Simulation summary

the reactant complex of the gas-phase reaction Hf(CH3)2Cp2 + Si(OH)(OSiH3)3 → Hf(CH3)Cp2(OH) + Si(CH3)(OSiH3)3, singlet; second reactant: a molecular model of a lone silanol; surface modeled: silica by r²SCAN-D4//ωB97X-D3(BJ) (remark: not checked against measurements) -> relative enthalpy at 298 K (vs. separated reactants) -28.1 kJ mol⁻¹
Me-amd adsorbed on Si-terminated CoSi2(111), Me-amd: N,N'-dimethylacetamidinate by rev-vdW-DF2 -> d_min(N–Co), adsorbate N to surface Co 2.02 angstrom, d_min(N–Si), adsorbate N to surface Si 1.81 angstrom, largest C-N bond length inside the adsorbate 1.47 angstrom, intra-adsorbate C–C bond length 1.50 angstrom
(101)-oriented α-cristobalite SiO₂ with a single-silanol surface concentration of 4.9 × 10¹⁴ cm⁻², O atom (in a molecule with no bond to the surface; bonded to C and Si; accepting an H bond from O; one of 3 alike) of intact adsorbed SiPh(OMe)3, at a coverage of 0.61/nm² by r²SCAN+rVV10 -> r(O-C) 1.44 angstrom, r(O-Si) 1.64 angstrom, hydrogen-bond distance to the H of the donor O–H group 1.78 angstrom, height relative to the topmost heavy atom of the surface before adsorption 1.4 angstrom
HfF4(100), reaction Hf(HCOO)4* → Hf vacancy + Hf(HCOO)4(g) at a top Hf atom (originally bonded to 6 F), 1.52 nm² cell by r²SCAN+rVV10 (remark: not checked against measurements; a state may be metastable) -> ΔE_des of the etch product 4.89 eV
CH₃CH₂CH₂(ads) → CH₃CHCH₂(ads) + H(ads) on Al-terminated Al₃Ti(110) by rev-vdW-DF2 (remark: not checked against measurements) -> reaction energy for separately adsorbed reactants and products 0.52 eV
beta-N₄Si₃, B at an interstitial site, defects of charge +1 at 1×10²⁰ cm⁻³, 300 K, single-mode relaxation time approximation, no scattering by free electrons or holes by r²SCAN + T-matrix and Boltzmann transport (remark: this method missed its lab check on dopants that give free carriers; the defect's scattering is probably a little low; this method makes the pure crystal's conductivity far too high) -> cut-off frequency below which phonon modes account for 50% of the lattice heat conduction 3.4 THz, phonon mean free path ℓ at which the normalised accumulated κ is 50% 430 nm
F-terminated Si(100)-(2×1), one F per dimer atom, etch step (*Ge)(*Si)SiF2 + F2(g) → (*Si)SiF3 + *GeF (F2 breaking the Si-Ge back bond; once the site has reacted with 1 F2; Ge in place of one of the site's Si neighbours), surface unit cell of 1.18 nm² by r²SCAN+rVV10 (remark: not checked against measurements; a ligand bridges two atoms, which the equation doesn't show) -> energy of the product relative to the separated reactants -6.99 eV
PdAl (P213), Al on Pd's site paired with one Pd vacancy by RPBE (remark: the same calculation in r2SCAN missed its lab check on diffusion in compounds) -> diffusion energy barrier 1.87 eV, sum of defect formation energy and migration barrier, stoichiometric crystal at 300 °C 4.70 eV
amorphous InGaZnO4 (cooled at 270 K/ps), O atom (bonded to 3 In and 1 Zn; 2.61 Å from the defect) at an O vacancy holding one H (charge +1; as H on metal; the missing O was bonded to 2 In and 1 Ga; nearest metals Ga at 1.9 Å, In at 2.3 Å, In at 2.6 Å, Zn at 2.8 Å and In at 3.1 Å) by LAK on r²SCAN geometries (remark: such values missed their lab check; a learned potential made the glass; the sign means little, as η is near 1) -> oxygen-17 quadrupolar coupling C_Q -2.51 MHz
alpha-BeO, Li at an interstitial site, defects of charge +1 at 1×10²⁰ cm⁻³, no scattering by free electrons or holes, mean over crystal directions by HSE06 (partly with r²SCAN force constants) + T-matrix and Boltzmann transport (remark: the same calculation in r2SCAN missed its lab check on dopants that give free carriers; the defect's scattering is probably a little low) -> lattice contribution to the thermal conductivity at 200 K 467 W/(m·K), lattice contribution to the thermal conductivity at 400 K 183 W/(m·K), lattice contribution to the thermal conductivity at 600 K 119 W/(m·K)
rubidium–yttrium neutral-atom pair in isolation, lowest-energy electronic state found by scalar-relativistic r²SCAN -> ε_HOMO(R = 2.2 Å) -2.64 eV, ε_HOMO(R = 2.4 Å) -2.74 eV, ε_HOMO(R = 2.6 Å) -2.74 eV, ε_HOMO(R = 2.8 Å) -2.64 eV, ε_HOMO(R = 3 Å) -2.51 eV, ε_HOMO(R = 3.25 Å) -2.34 eV
P at the coincidence-lattice interface between Ir(111) and Si-terminated 3C-SiC(111), solute at an Ir site, 2.8 Å from the interface plane, 0.77 nm² of interface per solute atom, matching 4:3 surface unit cells, rotated 30°, SiC at 1.9% and 1.9% strain by r2SCAN (remark: not checked against measurements; an idealized interface, with no sites tried inside the SiC) -> segregation energy from substitutional solution in bulk iridium (negative when the solute is bound) -0.44 eV
D022 Al3Nb (I4/mmm), averaged over orientations, single crystal with fully diffuse surfaces, D022 structure by r²SCAN+SOC + a Boltzmann size-effect model (remark: not checked against measurements; its bulk resistivity comes from a calculation that missed its lab check) -> line resistivity at 295 K (5 nm CD, aspect ratio 1) 204 μΩ cm, line resistivity at 295 K (10 nm CD, aspect ratio 1) 119 μΩ cm, line resistivity at 295 K (20 nm CD, aspect ratio 1) 74.0 μΩ cm, line resistivity at 295 K (50 nm CD, aspect ratio 1) 45.2 μΩ cm
bond scission of adsorbed CHNH₂ that gives NH₂* and CH* on the Al-terminated (110) surface of Al₃Ta by optB88-vdW//rev-vdW-DF2 (remark: the same calculation in rev-vdW-DF2 missed its lab check) -> forward activation barrier from the adsorbed reactant 0.63 eV
palladium–platinum neutral-atom pair in isolation, lowest potential curve found, separated-atom asymptote set to zero by scalar-relativistic PBE0 (remark: not checked against measurements) -> interaction energy ΔE_int at 0.4 Å 8015.9 eV, interaction energy ΔE_int at 0.45 Å 5559.0 eV, interaction energy ΔE_int at 0.5 Å 3962.8 eV, interaction energy ΔE_int at 0.6 Å 2166.7 eV, interaction energy ΔE_int at 0.7 Å 1243.4 eV, interaction energy ΔE_int at 0.8 Å 724.0 eV
arsenic–cesium neutral-atom pair in isolation, lowest potential curve found, separated-atom asymptote set to zero by scalar-relativistic ωB97M-V (remark: not checked against measurements) -> interaction energy ΔE_int at 0.3 Å 10593.0 eV, interaction energy ΔE_int at 0.35 Å 7200.2 eV, interaction energy ΔE_int at 0.4 Å 5007.0 eV, interaction energy ΔE_int at 0.45 Å 3525.8 eV, interaction energy ΔE_int at 0.5 Å 2569.3 eV, interaction energy ΔE_int at 0.6 Å 1468.2 eV
W_4 on TiN(111) whose next N layer is fully replaced by NH, minimum-energy piled-up or vertical arrangement by r²SCAN+rVV10 (remark: an idealized termination) -> shortest W-W bond length in the cluster 2.45 angstrom, min. distance to a surface nitrogen atom 2.03 angstrom, net Bader charge of the cluster 2.76 e, Hirshfeld-partitioned net spin moment on the supported cluster 0.0 Bohr magnetons, E_adh, frozen free-cluster reference (positive = bound) 9.60 eV
amorphous In-Ga-Zn oxide (In:Ga:Zn = 2:1:1), O atom (bonded to 2 Ga and 2 Zn at 1.91 to 2.13 Å), defect-free, quenched sample 2 by r²SCAN with semicore states (remark: such values missed their lab check; a learned potential made the glass; the sign means little, as η is near 1) -> oxygen-17 quadrupolar coupling C_Q -2.51 MHz
hexagonal B₂Re, at the r2SCAN equilibrium geometry by HSE06 -> ballistic conductance per unit area across the (0001) plane 0.846 ×10¹⁵ S/m², ballistic conductance per unit area across the (10-10) plane 0.434 ×10¹⁵ S/m², ballistic conductance per unit area across the (11-20) plane 0.425 ×10¹⁵ S/m², ballistic conductance per unit area across the (10-11) plane 0.550 ×10¹⁵ S/m²
dissociation of adsorbed O₃ into adsorbed O₂ and O on Ni(111) by r²SCAN+rVV10//rev-vdW-DF2 (remark: the same calculation in rev-vdW-DF2 missed its lab check; it probably has a faster way to split; no saddle, as the path falls straight to the products) -> apparent activation energy along the proposed path, relative to the reactant in the gas phase -3.02 eV
a-Al₂O₃ (7.2 OH/nm²), reaction O-[C3H9Si]* + MoOF4 → O-MoOF3* + [C3H9Si]F at a full inhibitor layer of (dimethylamino)trimethylsilane (bound by SiMe3(NMe2) + H* → SiC3H9* + C2H7N; 2.7 per nm²), 1.11 nm² supercell, gas pressure 10 Pa by transition-state theory on optB88-vdW//r²SCAN+rVV10 (remark: not checked against measurements; an unconfirmed saddle; one patch of a glass that a learned potential made; the slab has a lower form; with estimated vibrations) -> log₁₀ of the net reaction rate per surface site (s⁻¹) at 250 °C, side reactions ignored -4.2, log₁₀ of the net reaction rate per surface site (s⁻¹) at 400 °C, side reactions ignored -3.5, log₁₀ of the net reaction rate per surface site (s⁻¹) at 550 °C, side reactions ignored -3.1
Ga₂O₃ (amorphous), O atom (bonded to 3 Ga at 1.85 to 1.90 Å) (the higher in coupling of 2 such), quenched sample no. 1, free of defects by r2SCAN (remark: such values missed their lab check; a learned potential made the glass) -> oxygen-17 quadrupolar coupling C_Q 5.36 MHz, quadrupolar asymmetry 0.48
the gas-phase reaction BiH2(SMe) → BiH + MeSH by CCSD(T)//PBE0-D3(BJ) (remark: not checked against measurements; spin-orbit coupling is treated only roughly) -> enthalpy of reaction at 298 K 49.2 kJ mol⁻¹
HfO₂(-111) (monoclinic, clean surface), surface Hf atom (bonded to 6 O, and to N of the adsorbate; 1.0 Å below the adsorbate-free surface's top heavy atom; one of 3 alike) beside the adsorbed product of the step Hf(NEtMe)4 → Hf(NEtMe)3* + NEtMe*, at a coverage of 0.76/nm² by PBEsol ΔSCF on r²SCAN+rVV10 geometries (remark: its lab check passed, but had no case like this; its calibration, in a metal, may not carry over; the product may have lower forms; less sure for a transition metal in a compound) -> BE(Hf 4f7/2) relative to E_vac of the surface prior to adsorption (single-line experimental calibration) 21.21 eV
amorphous phase of Ta₃N₅, reaction Ta-N + H2O → Ta-OH + H-N of one molecule with one Ta-N bond, attack on the Ta of an TaN6 unit at one 2.06 Å bond chosen for a low saddle point, leaving N shared by 3 Ta at 103° and 119° to that bond by r²SCAN on r²SCAN+rVV10 geometries (remark: not checked against measurements; a learned potential made the glass; other bonds change too; the search is unsure in glasses with a metal) -> ΔE(free molecule + empty glass → pre-reaction complex) -0.31 eV
Mo(110) with adsorbed BH₃ by rev-vdW-DF2 (remark: this method missed its lab check on binding energies) -> Gibbs free energy change on adsorption (harmonic) at 200 °C and 10 Pa -1.77 eV, Gibbs free energy change on adsorption (harmonic) at 300 °C and 10 Pa -1.52 eV, Gibbs free energy change on adsorption (harmonic) at 400 °C and 10 Pa -1.27 eV
lanthanum-doped HfO₂ in the polar Pca2_1 phase, La on 6.25% of cation sites with compensating V_O on 1.56% of O sites, Hf₃₀La₂O₆₃ SQS (one configuration), (111) film, in-plane strain -1% biaxial, single domain, long axis labelled 1, polarization axis labelled 3 with its sense taken from the fluorite parent by PBEsol (remark: not checked against measurements) -> elastic stiffness C44 87 GPa, elastic stiffness C55 82 GPa, elastic stiffness C66 117 GPa
single S-for-Si substitution in the terminating Ni/Si plane of NiSi(111), lattice constants ordered b < a < c by r²SCAN+rVV10 on rescaled rev-vdW-DF2 geometries (remark: the same calculation in rev-vdW-DF2 missed its lab check on pure metals) -> reaction energy for substituting S for Si, consuming H₂S(g) and releasing H₂(g) and Si(s) -0.69 eV, ΔE_seg (this site minus the equivalent site at 4.9 Å depth) -1.70 eV
aqueous-phase [Mn(C₂H₂N₃)(H₂O)₅]+, octahedral, sextet, ligand bound by 1 ring N; ligand, in any protonation state: 1,2,4-triazole by ωB97M-V/SMD//B3LYP-D4 with no outer waters -> intrinsic atomic orbital partial charge on manganese 1.45 e, intrinsic atomic orbital charge on the 1,2,4-triazole ligand -0.76 e, average H2O ligand charge (IAO) 0.06 e, IAO partial charge of the most positively charged hydrogen atom 0.434 e, spin density condensed to the manganese atom 4.80
AlRu (Pm-3m, cubic), suspended (110)-oriented film, 0.63 nm in thickness,, 3 atomic layers thick, top surface covered by an ordered nitrogen overlayer at 7.9 atoms nm⁻² by r2SCAN -> relaxed interlayer distance between layers 1 and 2 from the top 2.147 angstrom, relaxed interlayer distance between layers 2 and 3 from the top 2.068 angstrom
V_O in an Ru(0001)/a-SiO₂/Ru(0001) stack with 1.1 extra O atoms per nm², interface #2, 3.8 Å from the electrode's outermost atomic layer, in amorphous SiO₂, CN = 2 (Si), 10.5×10¹³/cm² by r2SCAN (remark: one site in one model; only its sign was checked against measurements) -> shift of the metal/oxide barrier for electrons (positive toward higher effective work function) 0.18 eV
pristine iridium (111) substrate, O atom (bonded to C, and to Ir of the surface) of intact adsorbed CoCp(CO)2, at a coverage of 0.98/nm² by RPBE ΔSCF on r²SCAN+rVV10 geometries (remark: its lab check passed, but had no case like this; partly dissociated, with a bond stretched by over 18%; at best metastable, as a reacted form is lower) -> O 1s core-level binding energy relative to EF (calibrated against one experimental peak) 530.45 eV